Simulation summary

Crystal & Symmetry & System & experimental value & Functional & Result \\
\hline
NbIrAl2 & I-4m2 & - & - & r2SCAN & density of states within about 0.2 eV of the Fermi level 0.574 states/eV per atom; mean Fermi velocity 3.632 10⁵ m/s \\
NdNiO3 & Pm-3m & at 3 GPa & NdNiO3 (perovskite, Pnma) at ambient pressure: ordered moment = 0.8 μB (for Nd, 0.2 K, small-moment Nd site) & PBEsol & density of states within about 0.2 eV of the Fermi level 1.705 states/eV per atom; spin polarisation near the Fermi level 89.12 %; largest spin moment on one atom 2.816 μB \\
LaLuTi2O6 & I-42m & using the LaLuAl2O6 cell parameters & - & PBEsol & density of states within about 0.2 eV of the Fermi level 0.486 states/eV per atom \\
GaAlNP & Pm & [010], [100] shear strain component = +4.5% & - & r2SCAN+D3(BJ) & density of states within about 0.2 eV of the Fermi level 0.054 states/eV per atom \\
ordered W0.25Mo0.75N & C2/m & under uniaxial strain of +3% in the [010] direction & - & optB88-vdW & density of states within about 0.2 eV of the Fermi level 0.446 states/eV per atom \\
BVC2 & R3m & - & - & PBE & density of states within about 0.2 eV of the Fermi level 0.095 states/eV per atom \\
ZrNb2CN2 & I4/mmm & +3% biaxial strain in (110), no Poisson relaxation & - & PBE & density of states within about 0.2 eV of the Fermi level 0.418 states/eV per atom \\
Ti2MoPtSi4 & Pm & +3% biaxial strain in the (001) plane, other dimensions held & - & PBEsol & density of states within about 0.2 eV of the Fermi level 0.766 states/eV per atom; energy relative to the unstrained cell 28.05 meV/atom; mean in-plane stress, positive in tension 9.977 GPa \\